At the GGA-PBEsol level, the (0 1 0) surface plane of LaAu [Cmcm, #63] (d_slab = 17.0 Å) shows a mean nearest-neighbour (NN) spacing of 3.092 Å, a film thickness measured between the outermost atomic centers of 14.40 Å and a shortest interatomic distance of 3.024 Å. According to GGA-PBEsol, Ru2GaP [P2_1, #4] has a min. optical phonon freq. at Γ (imag. as negative) of 130.8 cm-1. At the SevenNet-l3i5 (machine-learned potential) level, collapsed tetragonal Ca122 [I4/mmm, #139] shows an average volume per atom of 16.7 Å³/atom. According to rev-vdW-DF2, a neutral Mo-on-Se antisite defect (site 1 of 2) in ordered MoS0.5SeTe0.5 [P3m1, #156] (supercell of 24 atoms) has a mean outward relaxation of the nearest neighbours around the defect of -0.129 Å and a maximum host-atom displacement of 0.132 Å.